Computed values

Within r2SCAN, Hf (space group P63/mmc) is found to have a one-dimensional r.m.s. amplitude of vibration of hafnium atoms at 298 K of 0.080 Å.

Within r2SCAN, orthorhombic MnInCrS4 (space group Imma, No. 74) is found to have a one-dimensional r.m.s. amplitude of vibration of manganese atoms at 298 K of 0.095 Å, a one-dimensional r.m.s. amplitude of vibration of indium atoms at 298 K of 0.096 Å, a one-dimensional r.m.s. amplitude of vibration of chromium atoms at 298 K of 0.080 Å and a one-dimensional r.m.s. amplitude of vibration of sulfur atoms at 298 K of 0.088 Å.

cubic NiCoCr4S8 (space group F-43m, No. 216) was studied in r2SCAN, where its one-dimensional r.m.s. amplitude of vibration of nickel atoms at 298 K equals 0.084 Å, its one-dimensional r.m.s. amplitude of vibration of cobalt atoms at 298 K equals 0.080 Å, its one-dimensional r.m.s. amplitude of vibration of chromium atoms at 298 K equals 0.077 Å and its one-dimensional r.m.s. amplitude of vibration of sulfur atoms at 298 K equals 0.080 Å.

monoclinic KLa2TaO6 (space group C2/m, No. 12) was studied in r2SCAN, where its one-dimensional r.m.s. amplitude of vibration of potassium atoms at 298 K equals 0.111 Å, its one-dimensional r.m.s. amplitude of vibration of lanthanum atoms at 298 K equals 0.070 Å, its one-dimensional r.m.s. amplitude of vibration of tantalum atoms at 298 K equals 0.064 Å and its one-dimensional r.m.s. amplitude of vibration of oxygen atoms at 298 K equals 0.090 Å.

Within r2SCAN, orthorhombic ScPtZn (space group Cmcm, No. 63) is found to have a one-dimensional r.m.s. amplitude of vibration of scandium atoms at 298 K of 0.078 Å, a one-dimensional r.m.s. amplitude of vibration of platinum atoms at 298 K of 0.076 Å and a one-dimensional r.m.s. amplitude of vibration of zinc atoms at 298 K of 0.092 Å.

Within r2SCAN, Ba3YRu2O9 (space group P63/mmc) is found to have a one-dimensional r.m.s. amplitude of vibration of barium atoms at 298 K of 0.092 Å, a one-dimensional r.m.s. amplitude of vibration of yttrium atoms at 298 K of 0.061 Å, a one-dimensional r.m.s. amplitude of vibration of ruthenium atoms at 298 K of 0.058 Å and a one-dimensional r.m.s. amplitude of vibration of oxygen atoms at 298 K of 0.097 Å.

Within r2SCAN, tetragonal BaGd2PtO5 (space group P4/mbm, No. 127) is found to have a one-dimensional r.m.s. amplitude of vibration of barium atoms at 298 K of 0.087 Å, a one-dimensional r.m.s. amplitude of vibration of gadolinium atoms at 298 K of 0.067 Å, a one-dimensional r.m.s. amplitude of vibration of platinum atoms at 298 K of 0.058 Å and a one-dimensional r.m.s. amplitude of vibration of oxygen atoms at 298 K of 0.092 Å.

Within r²SCAN+rVV10, trigonal ordered HfSe0.5S1.5 (space group P-3m1, No. 164) is found to have a one-dimensional r.m.s. amplitude of vibration of hafnium atoms at 298 K of 0.094 Å, a one-dimensional r.m.s. amplitude of vibration of selenium atoms at 298 K of 0.091 Å and a one-dimensional r.m.s. amplitude of vibration of sulfur atoms at 298 K of 0.091 Å.

tetragonal CrMoSiO6 (space group P4_2nm, No. 102) was studied in r²SCAN+U, where its one-dimensional r.m.s. amplitude of vibration of chromium atoms at 298 K equals 0.050 Å, its one-dimensional r.m.s. amplitude of vibration of molybdenum atoms at 298 K equals 0.047 Å, its one-dimensional r.m.s. amplitude of vibration of silicon atoms at 298 K equals 0.053 Å and its one-dimensional r.m.s. amplitude of vibration of oxygen atoms at 298 K equals 0.062 Å.

Within r²SCAN+U, Rb2Ni(SO4)2·6H2O Tutton salt is found to have a one-dimensional r.m.s. amplitude of vibration of rubidium atoms at 298 K of 0.164 Å, a one-dimensional r.m.s. amplitude of vibration of nickel atoms at 298 K of 0.120 Å, a one-dimensional r.m.s. amplitude of vibration of hydrogen atoms at 298 K of 0.184 Å, a one-dimensional r.m.s. amplitude of vibration of sulfur atoms at 298 K of 0.127 Å and a one-dimensional r.m.s. amplitude of vibration of oxygen atoms at 298 K of 0.155 Å.

Within r²SCAN+U, CoSb2O4 (space group P42/m) is found to have a one-dimensional r.m.s. amplitude of vibration of cobalt atoms at 298 K of 0.096 Å, a one-dimensional r.m.s. amplitude of vibration of antimony atoms at 298 K of 0.104 Å and a one-dimensional r.m.s. amplitude of vibration of oxygen atoms at 298 K of 0.120 Å.

Within r2SCAN, Li3NbO4 (space group I-43m) is found to have a one-dimensional r.m.s. amplitude of vibration of lithium atoms at 298 K of 0.117 Å, a one-dimensional r.m.s. amplitude of vibration of niobium atoms at 298 K of 0.064 Å and a one-dimensional r.m.s. amplitude of vibration of oxygen atoms at 298 K of 0.079 Å.

CaLa2RhO6 (space group P21/c) was studied in r2SCAN, where its one-dimensional r.m.s. amplitude of vibration of calcium atoms at 298 K equals 0.071 Å, its one-dimensional r.m.s. amplitude of vibration of lanthanum atoms at 298 K equals 0.077 Å, its one-dimensional r.m.s. amplitude of vibration of rhodium atoms at 298 K equals 0.056 Å and its one-dimensional r.m.s. amplitude of vibration of oxygen atoms at 298 K equals 0.090 Å.

Within r2SCAN, AlSnSbO6 (space group P-31c) is found to have a one-dimensional r.m.s. amplitude of vibration of aluminum atoms at 298 K of 0.058 Å, a one-dimensional r.m.s. amplitude of vibration of tin atoms at 298 K of 0.051 Å, a one-dimensional r.m.s. amplitude of vibration of antimony atoms at 298 K of 0.049 Å and a one-dimensional r.m.s. amplitude of vibration of oxygen atoms at 298 K of 0.065 Å.

Cd2Os2O7 (space group Fd-3m) was studied in r2SCAN, where its one-dimensional r.m.s. amplitude of vibration of cadmium atoms at 298 K equals 0.089 Å, its one-dimensional r.m.s. amplitude of vibration of osmium atoms at 298 K equals 0.051 Å and its one-dimensional r.m.s. amplitude of vibration of oxygen atoms at 298 K equals 0.087 Å.

trigonal AgZnAlF6 (space group P-31c, No. 163) was studied in r2SCAN, where its one-dimensional r.m.s. amplitude of vibration of silver atoms at 298 K equals 0.128 Å, its one-dimensional r.m.s. amplitude of vibration of zinc atoms at 298 K equals 0.117 Å, its one-dimensional r.m.s. amplitude of vibration of aluminum atoms at 298 K equals 0.107 Å and its one-dimensional r.m.s. amplitude of vibration of fluorine atoms at 298 K equals 0.134 Å.

Within r2SCAN, hexagonal ErCo(CN)6 (space group P6_3/mmc, No. 194) is found to have a one-dimensional r.m.s. amplitude of vibration of erbium atoms at 298 K of 0.084 Å, a one-dimensional r.m.s. amplitude of vibration of cobalt atoms at 298 K of 0.086 Å, a one-dimensional r.m.s. amplitude of vibration of carbon atoms at 298 K of 0.121 Å and a one-dimensional r.m.s. amplitude of vibration of nitrogen atoms at 298 K of 0.161 Å.

orthorhombic Ca3GaN3 (space group Cmcm, No. 63) was studied in r2SCAN, where its one-dimensional r.m.s. amplitude of vibration of calcium atoms at 298 K equals 0.083 Å, its one-dimensional r.m.s. amplitude of vibration of gallium atoms at 298 K equals 0.074 Å and its one-dimensional r.m.s. amplitude of vibration of nitrogen atoms at 298 K equals 0.087 Å.

Within r2SCAN, orthorhombic ordered Mg0.75Hg0.25O (space group Cmmm, No. 65) is found to have a one-dimensional r.m.s. amplitude of vibration of magnesium atoms at 298 K of 0.079 Å, a one-dimensional r.m.s. amplitude of vibration of mercury atoms at 298 K of 0.073 Å and a one-dimensional r.m.s. amplitude of vibration of oxygen atoms at 298 K of 0.083 Å.

Within r2SCAN, ZrCuSiAs-type LaZnAsO (space group P4/nmm, No. 129) is found to have a one-dimensional r.m.s. amplitude of vibration of lanthanum atoms at 298 K of 0.077 Å, a one-dimensional r.m.s. amplitude of vibration of zinc atoms at 298 K of 0.106 Å, a one-dimensional r.m.s. amplitude of vibration of arsenic atoms at 298 K of 0.090 Å and a one-dimensional r.m.s. amplitude of vibration of oxygen atoms at 298 K of 0.085 Å.

Within r²SCAN+U, orthorhombic Bi12FeO20 (space group I222, No. 23) is found to have a one-dimensional r.m.s. amplitude of vibration of bismuth atoms at 298 K of 0.100 Å, a one-dimensional r.m.s. amplitude of vibration of iron atoms at 298 K of 0.089 Å and a one-dimensional r.m.s. amplitude of vibration of oxygen atoms at 298 K of 0.116 Å.

Within r2SCAN, MgGa2SiN4 (space group I-42m) is found to have a one-dimensional r.m.s. amplitude of vibration of magnesium atoms at 298 K of 0.068 Å, a one-dimensional r.m.s. amplitude of vibration of gallium atoms at 298 K of 0.058 Å, a one-dimensional r.m.s. amplitude of vibration of silicon atoms at 298 K of 0.053 Å and a one-dimensional r.m.s. amplitude of vibration of nitrogen atoms at 298 K of 0.062 Å.

Within r²SCAN+U, ramsdellite MnO2 (space group Pnma, No. 62) is found to have a one-dimensional r.m.s. amplitude of vibration of manganese atoms at 298 K of 0.053 Å and a one-dimensional r.m.s. amplitude of vibration of oxygen atoms at 298 K of 0.067 Å.

kesterite Cu2ZnGeSe4 was studied in r2SCAN, where its one-dimensional r.m.s. amplitude of vibration of copper atoms at 298 K equals 0.127 Å, its one-dimensional r.m.s. amplitude of vibration of zinc atoms at 298 K equals 0.114 Å, its one-dimensional r.m.s. amplitude of vibration of germanium atoms at 298 K equals 0.092 Å and its one-dimensional r.m.s. amplitude of vibration of selenium atoms at 298 K equals 0.097 Å.

Within r2SCAN, Nb2F5 (space group Im-3m) is found to have a one-dimensional r.m.s. amplitude of vibration of niobium atoms at 298 K of 0.075 Å and a one-dimensional r.m.s. amplitude of vibration of fluorine atoms at 298 K of 0.109 Å.

Within r2SCAN, tetragonal MgRuSbO6 (space group P4_2nm, No. 102) is found to have a one-dimensional r.m.s. amplitude of vibration of magnesium atoms at 298 K of 0.068 Å, a one-dimensional r.m.s. amplitude of vibration of ruthenium atoms at 298 K of 0.050 Å, a one-dimensional r.m.s. amplitude of vibration of antimony atoms at 298 K of 0.052 Å and a one-dimensional r.m.s. amplitude of vibration of oxygen atoms at 298 K of 0.073 Å.

hexagonal Zr2Fe3Si (space group P6_3/mmc, No. 194) was studied in r2SCAN, where its one-dimensional r.m.s. amplitude of vibration of zirconium atoms at 298 K equals 0.064 Å, its one-dimensional r.m.s. amplitude of vibration of iron atoms at 298 K equals 0.061 Å and its one-dimensional r.m.s. amplitude of vibration of silicon atoms at 298 K equals 0.067 Å.

Zr2N2S (space group P63/mmc) was studied in r2SCAN, where its one-dimensional r.m.s. amplitude of vibration of zirconium atoms at 298 K equals 0.057 Å, its one-dimensional r.m.s. amplitude of vibration of nitrogen atoms at 298 K equals 0.066 Å and its one-dimensional r.m.s. amplitude of vibration of sulfur atoms at 298 K equals 0.070 Å.

Within r2SCAN, orthorhombic Cs2LiPO4 (space group Cmc2_1, No. 36) is found to have a one-dimensional r.m.s. amplitude of vibration of cesium atoms at 298 K of 0.131 Å, a one-dimensional r.m.s. amplitude of vibration of lithium atoms at 298 K of 0.124 Å, a one-dimensional r.m.s. amplitude of vibration of phosphorus atoms at 298 K of 0.102 Å and a one-dimensional r.m.s. amplitude of vibration of oxygen atoms at 298 K of 0.128 Å.

Within r2SCAN, orthorhombic Nd2Cu2O5 (space group Pbam, No. 55) is found to have a one-dimensional r.m.s. amplitude of vibration of neodymium atoms at 298 K of 0.075 Å, a one-dimensional r.m.s. amplitude of vibration of copper atoms at 298 K of 0.069 Å and a one-dimensional r.m.s. amplitude of vibration of oxygen atoms at 298 K of 0.091 Å.

Within r2SCAN, triclinic Na4WO5 (space group P-1, No. 2) is found to have a one-dimensional r.m.s. amplitude of vibration of sodium atoms at 298 K of 0.114 Å, a one-dimensional r.m.s. amplitude of vibration of tungsten atoms at 298 K of 0.072 Å and a one-dimensional r.m.s. amplitude of vibration of oxygen atoms at 298 K of 0.084 Å.

Within r²SCAN+rVV10, rock-salt CsCl is found to have a one-dimensional r.m.s. amplitude of vibration of cesium atoms at 298 K of 0.187 Å and a one-dimensional r.m.s. amplitude of vibration of chlorine atoms at 298 K of 0.194 Å.